DFT-HSE06 gives a (001) slab of Au₂PdSn₂ [C2/c, No. 15] (9.8 Å thick layer) a calculated band gap E_g of 0.00 eV.
HISS gives a (010) slab of Au₅In₄Ni [C2/m, No. 12] (8.0 Å thick layer) a calculated band gap E_g of 0.00 eV.
DFT-HSE06 gives BaSr2Te2S [C2/c] a calculated band gap E_g of 2.46 eV.
DFT-HSE06 gives a (11-20) slab of AlC₂Hf₄Te [P-6m2, No. 187] (8.4 Å thick layer) a calculated band gap E_g of 0.00 eV.
r2SCAN+SOC gives BiNbZr [Fmmm, No. 69] a calculated band gap E_g of 0.00 eV.
HISS predicts that a (001) slab of AlAu₂Pd₂ [I4/mmm, No. 139] (9.0 Å thick layer) has a calculated band gap E_g of 0.00 eV.
MS0 predicts that a (010) slab of Hg₂MgSeTe₂ [Cm, No. 8] (6.8 Å thick layer) has a calculated band gap E_g of 1.49 eV.
DFT-HSE06 gives the (001) surface of GdAg2 [I4/mmm] (13.9 Å film) a calculated band gap E_g of 0.00 eV.
DFT-PBEsol gives a (110) slab of Al₃Co₂Pd [P4/mmm, No. 123] (5.9 Å thick layer) a calculated band gap E_g of 0.00 eV.
DFT-HSE06 gives ordered Sn₀.₄Ge₀.₆Se₀.₂Te₀.₈ [Imm2, No. 44] a calculated band gap E_g of 0.26 eV.
DFT-r2SCAN predicts that Ti2Ru3BiAs [Cm] has a calculated band gap E_g of 0.34 eV.
r2SCAN+D3(BJ)-ATM predicts that Cu₃SbTe₄ [Pmn2₁, No. 31] has a calculated band gap E_g of 0.00 eV.